Computed values

Task: estimate the HSE06 on r2SCAN geometries result for a Ga atom (bonded to 4 O; 3.51 Å from the defect) at an O vacancy holding two H (charge +2; as one H on metal and a hydroxyl; the missing O was bonded to 1 In and 2 Ga; nearest metals In at 1.8 Å, Ga at 1.8 Å, Ga at 2.7 Å, Ga at 2.9 Å and Ga at 3.5 Å) in amorphous InGaO_x (In/Ga = 3/1) (remark: such values missed their lab check; a learned potential made the glass).
Answer: C_Q (e²qQ/h) of ⁷¹Ga -15.7 MHz

Task: estimate the LDA result for charge-compensated W-doped polar orthorhombic HfO2 (Pca2_1) with W on 6.25% and vacancies on 3.12% of the cation sites (stress-free, one quasi-random Hf29W2O64 cell, single domain, axis 1 the long one and 3 along the polarization as counted from fluorite) (remark: not checked against measurements).
Answer: elastic stiffness constant C44 90 GPa, elastic stiffness constant C55 96 GPa and elastic stiffness constant C66 134 GPa

Q: What does transition-state theory on RPBE//r2SCAN+rVV10 give for the ligand transfer F* + BCl3 → Cl* + BFCl2, which hands Cl to a top In atom (originally bonded to 3 O and 3 F) on fluorinated bixbyite In2O3(111), F areal density 3.4 × 10¹⁴ cm⁻² (1.78 nm² cell) (remark: r2SCAN+rVV10 missed its lab check on barriers; a higher saddle may lie on the way; a lower path may exist; the barrier may be largely the molecule's release from another site)?
A: The log10(rate/s⁻¹) per free site, from the gas at 1 Torr and 350 °C is -7.2, the log10(k/s⁻¹) from the adsorbed state at 150 °C is -3.6, the log10(k/s⁻¹) from the adsorbed state at 250 °C is -0.3 and the log10(k/s⁻¹) from the adsorbed state at 350 °C is 1.9.

Task: estimate the r2SCAN+rVV10 result for antipolar orthorhombic (Pbca) Hf0.5Zr0.5O2 doped with 6.25 cat.% C (stress-free, one quasi-random Hf15Zr15C2O64 cell) (remark: not checked against measurements).
Answer: energy above the polar orthorhombic phase (Pca2_1) -8.9 meV per formula unit

Task: estimate the DD-r2SCAN result for a vacancy of La in rhombohedral LaAlO3 (R-3c) (in its lowest form at each charge) (remark: rough, as the host's stress is far from linear; not checked against measurements).
Answer: defect relaxation volume in charge state -3 at EF = E_VBM 0.0 Å³, defect relaxation volume in charge state -3 at EF = E_CBM 4.0 Å³, change in formation energy per unit tensile biaxial strain in the (001) plane for charge state -3 with the Fermi level at the valence band maximum 52 meV/% and strain derivative of the defect formation energy under uniaxial tension along [100], charge state -3, Fermi level at the VBM 12 meV/%

Q: What does r2SCAN+rVV10 give for an unsupported 7-cation-layer (010) slab cleaved from ferroelectric o-ZrO2 (Pca21) (polar axis c, bare) (remark: not checked against measurements)?
A: The projection of the mid-slab polar displacement onto its bulk direction, normalized by the bulk magnitude is 103 %, the absolute in-plane polar displacement of the cations with respect to the anions at mid-film is 0.299 Å and the magnitude of the out-of-plane cation–anion polar displacement at the film center is 0.004 Å.

Q: What does PBEsol + Boltzmann transport with a constant mean free path give for BaZn2 (C2/c) (r2SCAN structure, axes c < b < a) (remark: not checked against measurements; in the main functional it relaxed into a higher symmetry)?
A: The [ρ(B) − ρ(0)]/ρ(0) (orbital, B ⊥ J, mean of three axes, Bλ = 100 T nm) is 3.8 %, the [ρ(B) − ρ(0)]/ρ(0) (orbital, B ⊥ J, mean of three axes, Bλ = 1000 T nm) is 84 %, the orbital Δρ∥/ρ0 averaged over three axes at Bℓ = 100 T·nm is 1.9 % and the orbital Δρ∥/ρ0 averaged over three axes at Bℓ = 1000 T·nm is 28 %.

Q: What does LAK on r2SCAN geometries give for a Ga atom (bonded to 4 O; 3.78 Å from the defect) at interstitial H (charge +1; as a hydroxyl; nearest metals In at 2.5 Å, In at 2.6 Å, In at 2.7 Å, Zn at 2.9 Å and Ga at 3.2 Å) in amorphous InGaZnO4 with a low mass density of 4.75 g cm⁻³ (remark: such values missed their lab check; a learned potential made the glass; the sign means little, as η is near 1)?
A: The C_Q (e²qQ/h) of ⁷¹Ga is 18.9 MHz.